DFT results

- SrHfAs2O8 (P-3m1): DFT (r2SCAN) calculated minimum direct energy gap 4.676 eV
- Sr2BN2Cl (R-3m): M05 calculated minimum direct energy gap 5.311 eV
- BaCa2P2 (P-3m1), uniaxially strained by +1.5% along [11-20]: hybrid DFT (HSE06) calculated minimum direct energy gap 2.288 eV, total energy per atom referenced to zero strain 1.142 meV atom⁻¹, σ (uniaxial, tension positive) 0.826 GPa
- BeZnCd4S6 (Cm): DFT (PBEsol) calculated minimum direct energy gap 1.633 eV
- wurtzite magnesium selenide, under biaxial strain of +2.4% in the (10-10) plane: hybrid DFT (HSE06) calculated minimum direct energy gap 3.454 eV; vs observed: unstrained MgSe (zinc blende, F-43m): band gap 4.05 eV (300 K)
- NbCoSi (F-43m): DFT (PBEsol) calculated minimum direct energy gap 1.130 eV
- ordered Na0.5Li0.5ScTe2 (I-4): hybrid DFT (HSE06) calculated minimum direct energy gap 2.996 eV
- GeBi4STe6 (P-3m1): hybrid DFT (HSE06) calculated minimum direct energy gap 0.772 eV, hole effective mass (harmonic mean over directions) 0.196 m_0